DFT results

crystal, symmetry, case, theory, result
CaCu₂Si, No. 194, -, r2SCAN, unscreened plasma energy of free electrons 5.52 eV; least unscreened plasma energy over polarisations 3.47 eV; lowest plasmon 13.15 eV; plasmonic quality −ε1/ε2 at 633 nm 0.53; sunlight absorbed by an opaque piece 42 %; daylight through a 10 nm film 42 %
C₁₂H₄₀As₂Mn₃N₈S₈, No. 2, -, r²SCAN+rVV10, volume 10.4 Å³ per atom
Li₃Mg₂RhO₆, No. 12, -, r2SCAN, "electrons per atom (filled shells, Rh 4d) 6.7; band centre from the valence band top (filled shells, Rh 4d) -4.32 eV; electrons per atom (filled shells, O 2p) 5.2; band centre from the valence band top (filled shells, O 2p) -2.89 eV"
ZrInSb, P4/nmm, -, r²SCAN+rVV10, elastic constant (C11) 127 GPa; elastic constant (C12) 53.1 GPa; elastic constant (C13) 18.5 GPa; elastic constant (C33) 115 GPa; elastic constant (C44) 21.1 GPa; elastic constant (C66) 83.9 GPa
RuRhGaSn, No. 216, Mössbauer signal from 119Sn nuclei, r2SCAN, isomer shift against CaSnO3 or SnO2 (Sn) 1.37 mm/s; quadrupole splitting (Sn) 0.00 mm/s
Sr₂VCl₆, No. 14, -, HSE06, theoretical least direct gap 4.45 eV
Au2ZnSb, R-3m, -, r2SCAN, volume 20.2 Å³ per atom
Sr₂SF₂, No. 164, -, r2SCAN, elastic constant (C11) 99.8 GPa; elastic constant (C12) 36.6 GPa; elastic constant (C13) 42.9 GPa; elastic constant (C33) 112 GPa; elastic constant (C44) 39.9 GPa; elastic constant (C14) -2.9 GPa